We ran transition-state theory on ωB97M-V//r²SCAN+rVV10 on tetrakis(dimethylamido)titanium adsorbed on amorphous SiO₂ with 4.1 OH/nm² (lateral cell area 1.45 nm², under 10 Pa of gas) (remark: not checked against measurements; one patch of a glass that a learned potential made; the slab has a lower form) and found that its log10 of the equilibrium fractional coverage by the intact molecule at 250 °C, ignoring reactions is -5.4.